Computed values

r2SCAN+rVV10 predicts that Li₅Al₆H₄ (#166) has a √⟨v_F²⟩ of 9.81 10⁵ m/s, a minimum directional plasma frequency of 0.37 eV, a ρ0λ of 17.0 10⁻¹⁶ Ω m², a (ρλ)_min (best transport axis) of 11.4 10⁻¹⁶ Ω m², a largest principal value of the plasma frequency tensor of 6.94 eV and a difference between the maximum and minimum plasma frequencies of 6.57 eV. DFT (r2SCAN) gives Fe₂PtCu (#123) a √⟨v_F²⟩ of 6.34 10⁵ m/s. DFT (r2SCAN) predicts that ThCuPO (#129) has a √⟨v_F²⟩ of 3.03 10⁵ m/s and an intermediate plasma frequency ωp normalized to the smallest ωp of 2.2. DFT (r2SCAN) predicts that ordered VGa₀.₅Al₂.₅ (#115) has a √⟨v_F²⟩ of 1.81 10⁵ m/s.